Q: What does DFT-HSE06 give for CdCo2F6 (space group P-31m)?
A: The calculated largest energy gap near the Fermi level is 3.974 eV, the calculated highest occupied to lowest unoccupied eigenvalue gap is 3.974 eV and the maximum local spin moment is 2.777 Bohr magnetons.

Task: estimate the LAK result for Li2CaI4 (space group C2/m).
Answer: CBM effective mass 0.80 m_e

Q: What does AM05 give for Rb5CuSb2 (space group R-3m)?
A: The ΔHf is -0.4 eV/atom.

Q: What does DFT-PBEsol give for the (100) surface of Zr3GaO (space group Cmcm) (3.5 Å film)?
A: The electron work function is 3.6 eV.